Computed values

| Formula | Theory | Remark | Result |
|---|---|---|---|
| a-Al₂O₃/MnPt interface | r2SCAN | a learned potential made the glass | work function of the parted electrode 4.70 eV; unrelaxed work of separation 1.68 J/m² |
| a-HfO₂/Zn₃Au interface | r2SCAN | a learned potential made the glass | work function of the parted electrode 4.27 eV; unrelaxed work of separation 0.986 J/m² |
| a-ZrO₂/NbV interface | r2SCAN | a learned potential made the glass | work function of the parted electrode 3.90 eV; unrelaxed work of separation 3.77 J/m² |
| Y3Hf on amorphous ZrO2 | r2SCAN | a learned potential made the glass | work function of the parted electrode 3.08 eV |
| a-ZrO₂/Pt₃Hf interface | r2SCAN | a learned potential made the glass | work function of the parted electrode 4.46 eV; unrelaxed work of separation 2.14 J/m² |
| a-HfO₂/CaNi interface | r2SCAN | a learned potential made the glass | work function of the parted electrode 2.75 eV; unrelaxed work of separation 2.52 J/m² |
| a-Al₂O₃/Sn₃Nb interface | r2SCAN | a learned potential made the glass | work function of the parted electrode 4.27 eV; unrelaxed work of separation 0.418 J/m² |
| a-HfSiO₄/OsRe interface | r2SCAN | a learned potential made the glass | work function of the parted electrode 4.64 eV; unrelaxed work of separation 1.28 J/m² |
| Ag3Ga on amorphous Al2O3 | r2SCAN | a learned potential made the glass | work function of the parted electrode 4.12 eV; unrelaxed work of separation 0.649 J/m² |
| a-ZrO₂/Ta₃Be interface | r2SCAN | a learned potential made the glass | work function of the parted electrode 4.11 eV; unrelaxed work of separation 3.71 J/m² |
| Ti3Zr on amorphous HfO2 | r2SCAN | a learned potential made the glass | work function of the parted electrode 3.56 eV; unrelaxed work of separation 3.86 J/m² |
| a-HfO₂/Hf interface | r2SCAN | a learned potential made the glass | work function of the parted electrode 3.56 eV; unrelaxed work of separation 3.94 J/m² |
| TiSi on amorphous ZrO2 | r2SCAN | a learned potential made the glass | work function of the parted electrode 3.59 eV; unrelaxed work of separation 2.43 J/m² |
| a-Al₂O₃/Sn₃Zn interface | r2SCAN | a learned potential made the glass | work function of the parted electrode 4.19 eV; unrelaxed work of separation 0.488 J/m² |
| CdRu on amorphous HfO2 | r2SCAN | a learned potential made the glass | work function of the parted electrode 3.85 eV; unrelaxed work of separation 0.662 J/m² |
| CuTc on amorphous ZrO2 | r2SCAN | a learned potential made the glass | work function of the parted electrode 4.18 eV; unrelaxed work of separation 1.60 J/m² |
| a-HfO₂/Mg interface | r2SCAN | a learned potential made the glass | work function of the parted electrode 3.58 eV |
| a-Al₂O₃/Ru₃Pt interface | r2SCAN | a learned potential made the glass | work function of the parted electrode 4.80 eV; unrelaxed work of separation 1.42 J/m² |
| a-ZrO₂/Pd₃Au interface | r2SCAN | a learned potential made the glass | work function of the parted electrode 5.09 eV; unrelaxed work of separation 1.01 J/m² |
| a-HfO₂/Fe₃Sn interface | r2SCAN | a learned potential made the glass | work function of the parted electrode 4.46 eV; unrelaxed work of separation 0.474 J/m² |
| a-HfO₂/Be₃Pt interface | r2SCAN | a learned potential made the glass | work function of the parted electrode 4.07 eV; unrelaxed work of separation 3.35 J/m² |
| a-ZrO₂/AuMo interface | r2SCAN | a learned potential made the glass | work function of the parted electrode 4.48 eV; unrelaxed work of separation 1.35 J/m² |
| a-Al₂O₃/Sr₃Hf interface | r2SCAN | a learned potential made the glass | work function of the parted electrode 2.60 eV |
| TaY on amorphous HfO2 | r2SCAN | a learned potential made the glass | work function of the parted electrode 3.03 eV; unrelaxed work of separation 3.42 J/m² |